First-principles data

| formula | case | functional | remark | binding energy before reaction (negative if bound) [eV] | energy of the separated products relative to the separated reactants [eV] | energy of reaction from isolated reactants to adsorbed products, before any product desorbs [eV] | energy of desorption of the gaseous product [eV] |
|---|---|---|---|---|---|---|---|
| Si(100)-(2×1) with H-Si-Si-H surface dimers | reaction Si-H* + ZrCp(NMe2)3 → Si-Zr(C5H5)(NMe2)2* + HNMe2 (ligand exchange on a hydrogen-ended surface), 1.18 nm² surface cell | ωB97M-V//r2SCAN+rVV10 | not checked against measurements | -0.81 | -0.38 | -0.87 | 0.49 |